Computed values

With MACE-MPA-0 (machine-learned potential), we obtain for a neutral S-on-Os antisite in pyrite-type OsS2 in Pa-3 (24-atom cell, S-rich) a defect formation enthalpy ΔH_f of 2.85 eV.
With GGA-PBEsol, we obtain for Sc(i)^× in wolframite-type scandium orthoniobate (pure-element reservoirs, 24-atom supercell) a defect formation enthalpy ΔH_f of 0.02 eV.
With GGA-PBE, we obtain for V(Ge)^× (site 5 of 11) in triclinic Ge11Si in #1 (Si-rich limit, 24-atom supercell) a defect formation enthalpy ΔH_f of 2.61 eV.
Calculations on V(As)^× (site 1 of 3) in monoclinic Al5GaNP2As3 in #8 (pure-element reservoirs, 36-atom supercell) with LDA yield a defect formation enthalpy ΔH_f of 2.51 eV.